Computed values

PBEsol (partly with r²SCAN force constants) + T-matrix and Boltzmann transport run on zinc-blende silicon carbide, Ti substituting for C (Ti_C), defect charge +1, 1 unpaired spin, Ti shifted off its lattice site, akin to an interstitial-vacancy complex, no phonon scattering by electrons or holes, 1E20 defects/cc (remark: the same calculation in r2SCAN missed its lab check on dopants that give free carriers; leaves out scattering by the defect's spin or reorientation; from a small supercell, whose images affect the defect strongly; sensitive to a small gap between the defect's levels) finished: mean phonon-defect scattering rate from the mass change alone (2 THz) = 0.13 ns⁻¹, mean phonon-defect scattering rate from the mass change alone (3 THz) = 0.82 ns⁻¹, mean phonon-defect scattering rate from the mass change alone (4 THz) = 3.4 ns⁻¹, mean phonon-defect scattering rate from the mass change alone (6 THz) = 42 ns⁻¹, mean phonon-defect scattering rate from the mass change alone (8 THz) = 84 ns⁻¹, mean phonon-defect scattering rate from the mass change alone (12 THz) = 38 ns⁻¹
PBEsol (partly with r²SCAN force constants) + T-matrix and Boltzmann transport run on zinc(II) oxide, Pd substituting for Zn (Pd_Zn), defect charge +1, spin moment 3 μB, concentration 1·10²⁰ cm⁻³, neglecting scattering by free electrons and holes (remark: the same calculation in r2SCAN missed its lab check on dopants that give free carriers; leaves out scattering by the defect's spin or reorientation; the longest shear waves are probably too slow) finished: mean phonon-defect scattering rate from the mass change alone (0.5 THz) = 0.0051 ns⁻¹, mean phonon-defect scattering rate from the mass change alone (1 THz) = 0.087 ns⁻¹
HSE06 (partly with r²SCAN force constants) + T-matrix and Boltzmann transport run on bixbyite In2O3 in Ia-3, Mo on In's site, C2-symmetric In site, charge +2, 1 unpaired electron, no free-carrier scattering, 1e20 defects/cm³ (remark: the same calculation in r2SCAN missed its lab check on dopants that give free carriers; leaves out scattering by the defect's spin or reorientation) finished: mean phonon-defect scattering rate from the mass change alone (0.5 THz) = 0.00040 ns⁻¹, mean phonon-defect scattering rate from the mass change alone (1 THz) = 0.0063 ns⁻¹, mean phonon-defect scattering rate from the mass change alone (1.5 THz) = 0.033 ns⁻¹, mean phonon-defect scattering rate from the mass change alone (2 THz) = 0.12 ns⁻¹, mean phonon-defect scattering rate from the mass change alone (3 THz) = 0.83 ns⁻¹, mean phonon-defect scattering rate from the mass change alone (4 THz) = 3.4 ns⁻¹